Computed values

## an O vacancy near the interface of SiO2 on Si(001), 0.0 Å into the Si from interface 1, total charge 0, reaction: among the atoms of Si-Si + HCl, a step that breaks Si-Si and Cl-H and forms Si-H, Si-H and Si-Cl
r²SCAN results
remark: one path at one site in one model; not checked against measurements
relative energy of the initial state (zero: separated neutral site and HCl gas molecule): 0.67 eV
energy of the final state with respect to the neutral site plus free HCl: 1.21 eV